Calculated properties

## Li2ScSbS4 (P2/m)
BLYP results
remark: doubtful
direction-averaged hole mass m_h (harmonic mean): 0.358 m_e

## MnPtS2O8 (C2/m)
DFT (PBEsol) results
remark: doubtful
direction-averaged hole mass m_h (harmonic mean): 3.726 m_e

## Cs2K2Mg4Sb3As (I4mm)
DFT (PBEsol) results
direction-averaged hole mass m_h (harmonic mean): 0.498 m_e
shear modulus (VRH average): 12.36 GPa
E_VRH: 30.80 GPa
highest zone-center phonon frequency of the computed cell: 280.9 1/cm
formation energy referenced to the P4mm phases of CsKMg2Sb2 and CsKMg2As2: 9.329 meV/atom
Voigt-Reuss-Hill Poisson ratio ν_VRH: 0.246

## TlHCl2 (P21/m)
SCAN+rVV10 results
direction-averaged hole mass m_h (harmonic mean): 0.953 m_e